Calculated properties

Y₄As₃Te (space group Pmmm), Se incorporated on the Te sublattice, 1 of 4 replaced | PET-OMAD-S (machine-learned potential) | substitution energy: -1.08 eV
RhPdNiAl(110) surface (space group F-43m), t_film = 4.2 Å | DFT (PBEsol) | work function: 4.92 eV
TlGeI₃(010) surface (space group Pnma), t_film = 6.5 Å | DFT (PBEsol) | surface energy: 0.20 J/m2
Ge₅Sb₃ (space group Pm-3m) | DFT (PBEsol) | formation energy: 0.16 eV/atom
Nb2Ni3Al (space group P63/mmc) | BEEF-vdW | density of states within about 0.4 eV of the Fermi level: 1.334 states/eV per atom
Hg₃ZnSe₂Te₂ (space group Pm), neutral Hg monovacancy (site 2 of 3), 32-atom cell, chemical potentials of the pure elements | HSE06 hybrid DFT | formation energy: 1.46 eV
AgCuNiSn(010) surface (space group P2₁/m), t_film = 8.6 Å | HSE06 hybrid DFT | work function: 4.59 eV
Ba₂MgP₂ (space group Ibam), neutral Mg self-interstitial, supercell size: 30 atoms | r2SCAN meta-GGA | largest shift of a host atom: 0.502 Å
TiCoPdGa (space group I-4m2), neutral Ti monovacancy, 32-atom cell, chemical potentials of the pure elements | r2SCAN meta-GGA | formation energy: 2.52 eV
Pd3Au4Cu (space group C2/m), neutral Pd vacancy (next to 8 Au and 4 Pd), 32-atom cell | DFT (PBEsol) (remark: doubtful: the average over energy may be far from the value at the Fermi level itself, and can even change the other way) | density of states within about 0.4 eV of the Fermi level: 0.508 states/eV per atom
KNa₂P(100) surface (space group Pmmn), t_film = 19.6 Å | HSE12 (remark: doubtful: it includes the strain energy of another functional's geometry) | surface energy: 0.48 J/m2
ZrPt₁₂In₃ (space group P4/mmm) | r2SCAN+SOC | density of states within about 0.4 eV of the Fermi level: 0.560 states/eV per atom
ScRuNiSi2 (space group I-4m2), neutral Si-on-Ni antisite, 25-atom cell | HSE03 | density of states within about 0.4 eV of the Fermi level: 0.380 states/eV per atom
Zr₅Ru₄Cu (space group P4/mmm) | DFT-LDA | density of states within about 0.2 eV of the Fermi level: 0.496 states/eV per atom
Ca2Ag4ZnGa3 (space group C222), Ge substituting for Ga (4-fold site), 1 in 9 | r2SCAN meta-GGA | substitution energy: 0.23 eV
MgPd₂Cu(110) surface (space group Fm-3m), t_film = 10.7 Å | HSE06 hybrid DFT (remark: doubtful) | density of states within about 0.2 eV of the Fermi level: 0.187 states/eV per atom